Simulation summary

When Cl randomly substituted for Ni in cubic nickel monoaluminide (space group Pm-3m, #221) (11.8 defects per 100 lattice sites, i.e. 24% of the Ni sublattice) is calculated with DFT-PBEsol (remark: the lattice partly rebuilt itself on relaxing; a cell changed shape, which a film might not allow), the typical spacing from one chlorine atom to the closest other chlorine atom is 2.97 Å, the typical distance d(Cl–Ni) to the closest Ni atom is 2.37 Å, the typical distance d(Cl–Al) to the closest Al atom is 2.31 Å, the typical spacing from one nickel atom to the closest other nickel atom is 2.68 Å, the typical distance d(Ni–Al) to the closest Al atom is 2.38 Å and the typical spacing from one aluminum atom to the closest other aluminum atom is 2.71 Å. We ran DFT-PBEsol on Cl randomly substituted for Al in tetragonal titanium trialuminide (space group I4/mmm, #139) (tetragonal D022, Al-site defect fraction 8%, equivalent to 6.2 in every 100 lattice sites) and found that its typical spacing from one chlorine atom to the closest other chlorine atom is 3.08 Å, its typical distance d(Cl–Ti) to the closest Ti atom is 2.50 Å, its typical distance d(Cl–Al) to the closest Al atom is 2.72 Å, its typical spacing from one titanium atom to the closest other titanium atom is 3.74 Å, its typical distance d(Ti–Al) to the closest Al atom is 2.69 Å and its typical spacing from one aluminum atom to the closest other aluminum atom is 2.68 Å.